Computed values

Q: What does DFT-PBE give for a neutral C interstitial in Ba3Ca in P63/mmc (24-atom cell)?
A: The density of electronic states g(E) within roughly 0.4 eV on either side of the Fermi level is 1.663 states/eV per atom.

Task: estimate the DFT-r2SCAN result for rhombohedral ordered W0.5Mo0.5B2 in R3m, no. 160.
Answer: density of electronic states g(E) within roughly 0.4 eV on either side of the Fermi level 0.265 states/eV per atom